Compound & System & Theory & Remark & Result \\
\hline
GaMe3 adsorbed on zinc-blende ZnS(110), with one H2S for each top Zn, a third of them split into SH and H & adsorbed as the whole molecule, 0.82 per square nanometre & r²SCAN+rVV10 & - & surface preparation energy (distortion to the adsorption geometry) 0.07 eV; adsorbate preparation energy 0.17 eV; interaction energy between the deformed adsorbate and the deformed surface -1.01 eV; E$_{ads}$,nl (nonlocal dispersion part of the adsorption energy) -0.31 eV \\
clean monoclinic HfO$_2$($\bar{1}$11) substrate after CF$_3$COOH adsorption & adsorbed as the whole molecule, 0.76 per square nanometre & r²SCAN+rVV10 & at best metastable, as a reacted form is lower in r2SCAN+rVV10; a bond of the surface opens & surface preparation energy (distortion to the adsorption geometry) 1.64 eV; adsorbate preparation energy 2.26 eV; interaction energy between the deformed adsorbate and the deformed surface -6.22 eV; E$_{ads}$,nl (nonlocal dispersion part of the adsorption energy) -0.38 eV \\
Ta(NtBu)(NEt2)3 adsorbed on bare Pt(111) & adsorbed as the whole molecule, 0.60 per square nanometre & r²SCAN+rVV10 & - & surface preparation energy (distortion to the adsorption geometry) 0.37 eV; adsorbate preparation energy 4.47 eV; interaction energy between the deformed adsorbate and the deformed surface -8.44 eV; E$_{ads}$,nl (nonlocal dispersion part of the adsorption energy) -1.98 eV \\
NH$_2$ on graphite(0001) & adsorbed as the whole molecule, 0.77 per square nanometre & r²SCAN+rVV10 & - & surface preparation energy (distortion to the adsorption geometry) 0.00 eV; adsorbate preparation energy 0.00 eV; interaction energy between the deformed adsorbate and the deformed surface -0.16 eV; E$_{ads}$,nl (nonlocal dispersion part of the adsorption energy) -0.09 eV; zero-point vibrational energy difference upon adsorption 0.04 eV; harmonic wavenumber of the highest-frequency adsorbate mode 3444 1/cm \\
SiH2(NHtBu)2 adsorbed on bare hexagonal La2O3(0001) & adsorbed as the whole molecule, 0.83 per square nanometre & r²SCAN+rVV10 & - & surface preparation energy (distortion to the adsorption geometry) 0.93 eV; adsorbate preparation energy 2.76 eV; interaction energy between the deformed adsorbate and the deformed surface -5.41 eV; E$_{ads}$,nl (nonlocal dispersion part of the adsorption energy) -0.76 eV \\
BCl$_3$ on GaAs(110) with full OH coverage of the top Ga atoms and full H coverage of the top As atoms (one per atom) & adsorbed as the whole molecule, 0.74 per square nanometre & r²SCAN+rVV10 & the surface is metastable, as it has a lower form; at best metastable, as a reacted form is lower in r2SCAN+rVV10 & surface preparation energy (distortion to the adsorption geometry) 0.55 eV; adsorbate preparation energy 1.63 eV; interaction energy between the deformed adsorbate and the deformed surface -3.95 eV; E$_{ads}$,nl (nonlocal dispersion part of the adsorption energy) -0.32 eV; zero-point vibrational energy difference upon adsorption 0.03 eV; harmonic wavenumber of the highest-frequency adsorbate mode 930 1/cm \\
HNMe2 adsorbed on Ge(111), with one H on each top Ge atom & adsorbed as the whole molecule, 0.80 per square nanometre & r²SCAN+rVV10 & - & surface preparation energy (distortion to the adsorption geometry) 0.02 eV; adsorbate preparation energy 0.00 eV; interaction energy between the deformed adsorbate and the deformed surface -0.30 eV; E$_{ads}$,nl (nonlocal dispersion part of the adsorption energy) -0.19 eV \\
HBr adsorbed on AlN(10-10), with one NH2 on each top Al and one H on each top N & coverage 1.08 per nm², intact & r²SCAN+rVV10 & at best metastable, as a reacted form is lower in r2SCAN+rVV10 & surface preparation energy (distortion to the adsorption geometry) 0.01 eV; adsorbate preparation energy 0.00 eV; interaction energy between the deformed adsorbate and the deformed surface -0.25 eV; E$_{ads}$,nl (nonlocal dispersion part of the adsorption energy) -0.12 eV; zero-point vibrational energy difference upon adsorption 0.03 eV; harmonic wavenumber of the highest-frequency adsorbate mode 2562 1/cm \\
dimethylaminosilane on a clean niobium (110) surface & adsorbed as the whole molecule, 0.81 per square nanometre & r²SCAN+rVV10 & at best metastable, as a reacted form is lower in r2SCAN+rVV10 & surface preparation energy (distortion to the adsorption geometry) 0.24 eV; adsorbate preparation energy 2.15 eV; interaction energy between the deformed adsorbate and the deformed surface -5.25 eV; E$_{ads}$,nl (nonlocal dispersion part of the adsorption energy) -0.49 eV \\
EtSH adsorbed on a free monolayer of MoSe2 & adsorbed as the whole molecule, 0.66 per square nanometre & r²SCAN+rVV10 & - & surface preparation energy (distortion to the adsorption geometry) 0.00 eV; adsorbate preparation energy 0.00 eV; interaction energy between the deformed adsorbate and the deformed surface -0.34 eV; E$_{ads}$,nl (nonlocal dispersion part of the adsorption energy) -0.23 eV \\
CF4 adsorbed on GaN(0001), with NH2 on three in four of the top Ga atoms and NH3 on the rest & coverage 0.95 per nm², intact & r²SCAN+rVV10 & the slab has an unscreened polarization field & surface preparation energy (distortion to the adsorption geometry) 0.00 eV; adsorbate preparation energy 0.00 eV; interaction energy between the deformed adsorbate and the deformed surface -0.22 eV; E$_{ads}$,nl (nonlocal dispersion part of the adsorption energy) -0.14 eV; zero-point vibrational energy difference upon adsorption 0.01 eV; harmonic wavenumber of the highest-frequency adsorbate mode 1232 1/cm \\
Zr(NEtMe)4 adsorbed on hydroxylated wurtzite ZnO(0001), with 5.6 bridging OH per nm² & adsorbed as the whole molecule, 0.69 per square nanometre & r²SCAN+rVV10 & partly dissociated, with a bond stretched by over 18%; the slab has an unscreened polarization field; a bond of the surface opens & surface preparation energy (distortion to the adsorption geometry) 1.82 eV; adsorbate preparation energy 2.49 eV; interaction energy between the deformed adsorbate and the deformed surface -7.11 eV; E$_{ads}$,nl (nonlocal dispersion part of the adsorption energy) -1.08 eV \\
N$_2$H$_4$ on a free-standing WS$_2$ monolayer & adsorbed as the whole molecule, 0.72 per square nanometre & r²SCAN+rVV10 & - & surface preparation energy (distortion to the adsorption geometry) 0.00 eV; adsorbate preparation energy 0.00 eV; interaction energy between the deformed adsorbate and the deformed surface -0.27 eV; E$_{ads}$,nl (nonlocal dispersion part of the adsorption energy) -0.15 eV; zero-point vibrational energy difference upon adsorption 0.02 eV; harmonic wavenumber of the highest-frequency adsorbate mode 3544 1/cm \\
Si$_2$H$_6$ on fluorinated TiO$_2$(101) (anatase) carrying 5.2 terminal F and 5.2 bridging F per square nanometre & adsorbed as the whole molecule, 0.86 per square nanometre & r²SCAN+rVV10 & at best metastable, as a reacted form is lower in r2SCAN+rVV10 & surface preparation energy (distortion to the adsorption geometry) 0.00 eV; adsorbate preparation energy 0.00 eV; interaction energy between the deformed adsorbate and the deformed surface -0.29 eV; E$_{ads}$,nl (nonlocal dispersion part of the adsorption energy) -0.21 eV \\
CO on α-cristobalite SiO$_2$ (101) with 4.9 OCH$_3$ per square nanometre & adsorbed as the whole molecule, 0.61 per square nanometre & r²SCAN+rVV10 & at best metastable, as a reacted form is lower in r2SCAN+rVV10 & surface preparation energy (distortion to the adsorption geometry) 0.05 eV; adsorbate preparation energy 0.00 eV; interaction energy between the deformed adsorbate and the deformed surface -0.19 eV; E$_{ads}$,nl (nonlocal dispersion part of the adsorption energy) -0.13 eV; zero-point vibrational energy difference upon adsorption 0.02 eV; harmonic wavenumber of the highest-frequency adsorbate mode 2183 1/cm \\
O$_2$/TaC(100) adsorption system with a bare substrate & adsorbed as the whole molecule, 0.78 per square nanometre & r²SCAN+rVV10 & at best metastable, as a reacted form is lower in r2SCAN+rVV10 & surface preparation energy (distortion to the adsorption geometry) 1.18 eV; adsorbate preparation energy 1.25 eV; interaction energy between the deformed adsorbate and the deformed surface -5.40 eV; E$_{ads}$,nl (nonlocal dispersion part of the adsorption energy) -0.14 eV; zero-point vibrational energy difference upon adsorption 0.06 eV; harmonic wavenumber of the highest-frequency adsorbate mode 806 1/cm \\